Q: What does LDA give for NaLi2MoF6 (R-3) (remark: doubtful: it includes the strain energy of another functional's geometry)?
A: The formation energy is -2.89 eV atom⁻¹.

Q: What does r²SCAN+D3(BJ) give for ZrP₂O₆F₂ (P-3m1) ((0001) biaxial strain, ε∥ = +3%, ε⊥ = 0)?
A: The calculated band gap is 4.44 eV.

Task: estimate the GGA-PBEsol result for AuRbO₂ (C2/m).
Answer: compression modulus 48 GPa

Q: What does r²SCAN0 give for Sn₂CdZnP₂As₂ (C2) (uniaxial [001] strain of +1%)?
A: The calculated minimum vertical band gap is 1.652 eV.

Task: estimate the GGA-PBEsol result for MoSi2C3 (P3m1).
Answer: compression modulus 225 GPa

Task: estimate the r²SCAN result for VAgMgO₄ (I-4).
Answer: formation energy -2.20 eV atom⁻¹

Task: estimate the MACE-MPA-0 (machine-learned potential) result for Pd2AuIn4 (C2/m).
Answer: lowest zone-center optical phonon frequency (negative if imaginary) 52.15 cm⁻¹

Q: What does HSE give for KCsS (P4/nmm)?
A: The calculated band gap is 3.27 eV.

Q: What does DD-RSH-CAM give for SnNaP (R3m)?
A: The calculated minimum vertical band gap is 1.804 eV.

Task: estimate the r²SCAN result for ZrHfY₄N₆ (C2/m).
Answer: cell length a 5.829 Å, cell length b 10.14 Å, cell parameter along the c axis 5.829 Å, mass density 7.267 g/cm^3, average nearest-neighbor distance 2.326 Å and interaxial angle β in the conventional cell 109.8 degrees

Q: What does HISS give for VCdAg₂Te₄ (I-42m) (-1.5% [001] uniaxial strain, lateral dimensions fixed) (remark: doubtful: it relaxed to a cell whose proportions differ from the given one's by over 8%)?
A: The net spin moment is 0.13 μB/atom.

Q: What does GGA-PBEsol give for InSc₂YN₄ (I-4m2)?
A: The formation energy is -1.42 eV atom⁻¹.

Task: estimate the PET-OMAD-S (machine-learned potential) result for icosahedral boron arsenide (B₆As).
Answer: atomic volume 9.2 Å³/atom

Q: What does r²SCAN give for beryllium telluride (P4₂/mnm) (uniaxial [110] strain of -2%)?
A: The average lateral strain is 0.603 %.

Q: What does PET-OMAD-S (machine-learned potential) give for ZnCuPdSr (R3m)?
A: The lowest zone-center optical phonon frequency (negative if imaginary) is 65.70 cm⁻¹.

Q: What does HSE give for InSr₂O₃F (P4/nmm) (with the lattice vectors of Ba₂InO₃F)?
A: The average nearest-neighbor distance is 2.304 Å and the avg. 1NN shell distance (Sr site) is 2.596 Å.